Simulation summary

When monoclinic (P21/c) Hf0.5Zr0.5O2 with La on 3.12% of the cation sites, Gd on 3.12% of the cation sites and compensating vacancies on 1.56% of the O sites (stress-free, one quasi-random Hf15Zr15LaGdO63 cell) is calculated with r2SCAN+rVV10, the ⟨Z*⟩ of La is 4.32 e, the ⟨Z*⟩ of Hf is 5.17 e, the ⟨Z*⟩ of Zr is 5.22 e, the ⟨Z*⟩ of Gd is 4.00 e and the ⟨Z*⟩ of O is -2.61 e. We ran r2SCAN+rVV10 on monoclinic (P21/c) ZrO2 with La on 3.12% of the cation sites and Ta on 3.12% of the cation sites (stress-free, one quasi-random Zr30LaTaO64 cell) and found that its ⟨Z*⟩ of La is 4.33 e, its ⟨Z*⟩ of Zr is 5.31 e, its ⟨Z*⟩ of Ta is 6.32 e and its ⟨Z*⟩ of O is -2.66 e.